| crystal | space group | case | method | remark | result |
|---|---|---|---|---|---|
| VPdGe | P-62m | - | HISS | not the ground state | calculated band gap 0.0 eV |
| Sc2Cu3Zn | P-3m1 | on the lattice of Sc2Ir3Zn | SG4 | - | density of states within about 0.2 eV of the Fermi level 0.619 states/eV per atom |
| BaCu$_3$O$_4$ | Cmmm | +4.5% [001] uniaxial strain | GGA-PBEsol | doubtful | energy relative to the unstrained cell 5.243 meV/atom; uniaxial stress, positive in tension 2.550 GPa |
| Mg$_2$La$_2$Ag$_2$SiGe$_3$ | C2 | - | HISS+SOC | - | calculated band gap 0.0 eV |